Simulation summary

- K$_{2}$Mg$_{2}$AsBi in P4mm, #99: r2SCAN+SOC conduction-band effective mass 0.13 m0
- InSnAuSe$_{3}$ in Cmcm, #63: GAM conduction-band effective mass 0.31 m0
- magnesium diiodide in R$\bar{3}$m, #166: rVV10 conduction-band effective mass 0.62 m0
- Sc2SeSTe in #8: TM (remark: doubtful) conduction-band effective mass 0.49 m0
- trigonal potassium hexahydridosilicate: DFT (r2SCAN) conduction-band effective mass 0.44 m0
- AsPN$_{2}$F$_{4}$ in Cm, #8: r2SCAN+D3(BJ) conduction-band effective mass 0.83 m0
- PbCs$_{2}$F$_{6}$ in P$\bar{3}$m1, #164: DFT (r2SCAN) conduction-band effective mass 1.05 m0
- B$_{4}$PN$_{3}$ in Imm2, #44: r2SCAN-L conduction-band effective mass 0.47 m0
- zirconium disulphide in R$\bar{3}$m, #166, free-standing 2D crystal, 4-layer-thick film: vdW-DF3-opt1 conduction-band effective mass 0.43 m0
- Cs4BaSrCd2As4 in I-42m: PBEsol+D3 conduction-band effective mass 0.14 m0
- Rb$_{2}$SiH$_{5}$F in I4mm, #107: DFT (r2SCAN) conduction-band effective mass 0.57 m0
- MoWTa$_{2}$O$_{11}$ in R3m, #160: r2SCAN+rVV10 conduction-band effective mass 0.73 m0